Simulation summary

1. SiO2-covered Si(001) (model #3), Si atom (bonded to 1 H at 1.48 Å and 3 Si at 2.32 to 2.33 Å; bonded to the added H; 2.0 Å into the Si from the interface) at a Si vacancy with added 2 H (charge 0; 3.4 Å into the Si from the interface) in a stack: r2SCAN ΔSCF on HSE06 geometries (remark: atoms' shifts narrowly missed their lab check; one small model of the interface; the frozen core made Si's shifts 12% too large in test molecules) Si 2p binding energy minus its mean over interior atoms of the silicon without the defect -0.13 eV